* a free-standing (010) film of 8 cation layers cut from non-polar orthorhombic (Pbcn) ZrO2, indexed on a 5.0 × 5.6 × 5.2 Å cell, bare: r²SCAN+rVV10 (remark: not checked against measurements; the Pbcn crystal isn't quite a minimum; the film left that phase as it relaxed, and what it became depends on the search) average bond length d_avg in cation layer 1 from the surface (mean of both sides of the slab) 2.063 Å, average bond length d_avg in cation layer 2 from the surface (mean of both sides of the slab) 2.126 Å, average bond length d_avg in cation layer 3 from the surface (mean of both sides of the slab) 2.143 Å, average bond length d_avg in cation layer 4 from the surface (mean of both sides of the slab) 2.148 Å
* unsupported (100) nanosheet comprising 2 cationic layers of antipolar Pbca-HfO2, Miller indices referred to a 10.0 × 5.2 × 5.0 Å cell, clean surface: r²SCAN+rVV10 (remark: not checked against measurements) average bond length d_avg in cation layer 1 from the surface (mean of both sides of the slab) 2.063 Å
* a free-standing (111) film of 5 cation layers cut from polar orthorhombic (Pca21) Hf0.5Zr0.5O2, polar axis c, Hf and Zr in alternate planes, with 1 × (O added as a peroxide) on each face per 45 Å² cell: r²SCAN+rVV10 (remark: not checked against measurements) mean metal–ligand bond distance ⟨d⟩ in metal layer 1 numbered from the positive polar face 2.145 Å, mean metal–ligand bond distance ⟨d⟩ in metal layer 2 numbered from the positive polar face 2.129 Å, mean metal–ligand bond distance ⟨d⟩ in metal layer 3 numbered from the positive polar face 2.130 Å, mean metal–ligand bond distance ⟨d⟩ in metal layer 4 numbered from the positive polar face 2.130 Å, mean metal–ligand bond distance ⟨d⟩ in metal layer 5 numbered from the positive polar face 2.141 Å